DFT results

We ran r²SCAN on Al2CuCo (P4/mmm) and found that its magnetic moment is 0.2 μB/atom.

We ran PET-OMat-S (machine-learned potential) on InAlAg2Te4 (C2) and found that its volume is 33 Å³/atom.

We ran MACE-MPA-0 (machine-learned potential) on Ni4PdMnCo6Fe4 (Fmmm) and found that its volume is 12 Å³/atom.

We ran GGA-PBEsol on the point defect Cd_In (site 3 of 3) in AlInN2 (P3m1) (Cd doping level: 16.7%) and found that its lattice constant a is 3.299 Å, its lattice constant c is 16.39 Å, its mean distance from the doped site to its 4 nearest neighbours is 2.201 Å and its change in volume per atom is -0.298 %.

We ran r²SCAN on a (10-10) slab of Zn2SSe (P6_3mc) (10.3 Å thick film) (remark: doubtful: it includes the strain energy of another functional's geometry) and found that its surface energy is 0.5 J/m2.

We ran LDA on Ge2SbGaTe5 (P3m1) and found that its density of states within about 0.4 eV of the Fermi level is 0.333 states/eV per atom.

When the point defect V_N (q = 0) (next to 3 Ge) in Ge5SiN8 (I-4) (28-atom host supercell) is calculated with r2SCAN+D3(BJ)-ATM, the net spin moment of the cell is 1 μB and the largest spin moment on one atom is 0.098 μB.

We ran GGA-PBEsol on SnPbSSe (R3m) and found that its elastic constant C44 is 49.03 GPa, its Poisson's ratio (Hill average) is 0.256, its longitudinal speed of sound in a polycrystal is 3.810 km/s, its transverse speed of sound in a polycrystal is 2.182 km/s and its elastic Debye temperature is 241.0 K.

We ran LDA on GaIn2AlTe2Se2 (C2) (remark: doubtful: it includes the strain energy of another functional's geometry) and found that its energy of mixing from In3GaTe2Se2 and Al3GaTe2Se2 in the C2 structure is 57.91 meV/atom.

We ran optB88-vdW on a neutral Ge vacancy (site 3 of 4) in Si3Ge5 (Pmm2) (under +0.75% of biaxial strain in the (100) plane ({110} on the underlying cubic axes), 32-atom cell, Ge-rich) (remark: doubtful: it includes the strain energy of another functional's geometry) and found that its formation energy is 2.5 eV.

When GeTe (R3m) is measured, the optical gap is 0.8 eV (crystalline, approximate absorption edge, probably Burstein-shifted above the true gap). We ran HSE06@PBE on rhombohedral GeTe and found that its calculated band gap is 0.6 eV.

When a (110) slab of Ti2ZrN2O (I4mm) (10.9 Å thick film) is calculated with GGA-PBEsol, the mean distance to the nearest neighbour is 2.091 Å, the distance between the film's outermost nuclei is 9.030 Å and the shortest distance between two atoms is 2.017 Å.

When a (001) slab of BiCdS2Cl (Pnma) (18.8 Å thick film) is calculated with HSE06@PBE, the electron affinity is 3.8 eV.

We ran PBE+D3(BJ) on the point defect Hg_In in GaInSSe (R3m) (1 out of 7) and found that its lattice constant a is 3.791 Å, its lattice constant c is 23.98 Å, its mean distance from the doped site to its 4 nearest neighbours is 2.668 Å and its change in volume per atom is -1.323 %.

We ran GGA-PBE on the point defect Bi_Fe in a sheet of FeS (Bi doping level: 25%) (remark: doubtful) and found that its density of states within about 0.4 eV of the Fermi level is 0.563 states/eV per atom, its spin polarisation near the Fermi level is -9.35 %, its net spin moment of the cell is 2.773 μB and its largest spin moment on one atom is 2.412 μB.

We ran r²SCAN on a (11-20) slab of AlScY2O6 (P-6m2) (7.0 Å thick film) and found that its ionization potential is 5.3 eV.